When a C atom (in C8H25N4Sn; bonded to 3 H and N; 1.7 Å above the adsorbate-free surface's top heavy atom; one of 6 alike) of reacted Sn(NMe2)4 (turned into C8H25N4Sn (with H from the slab, on Hf and N)) on aminated (001) surface of monoclinic HfO2 with 3.8 bridging NH2 and 3.8 bridging OH groups per nm² (surface coverage 0.95 nm⁻²) is calculated with r²SCAN ΔSCF on r²SCAN+rVV10 geometries (remark: its lab check passed, but had no case like this; the surface is metastable, as it has a lower form; other products may be lower), the E_B(C 1s) (adsorbate-free surface E_vac = 0, calibrated to one experimental line) is 289.62 eV.